DFT results

DFT-r2SCAN gives Ba5Pt2Sn [I4/mcm, #140] a density of 6.695 g/cm³, a mean distance to the nearest neighbour of 3.269 Å, a lattice constant a of 8.608 Å, a lattice constant c of 16.01 Å and a mean distance from the Ba site to its first shell of neighbours of 3.552 Å.
DFT-PBEsol predicts that AsFeMn2 [F-43m, #216] (+2% (110) biaxial strain) (remark: doubtful) has a density of 8.729 g/cm³, a mean distance to the nearest neighbour of 2.424 Å, a shortest distance from Fe to its first shell of neighbours of 2.418 Å, a longest distance from Fe to its first shell of neighbours of 2.500 Å and a strain normal to the (110) plane of -1.724 %.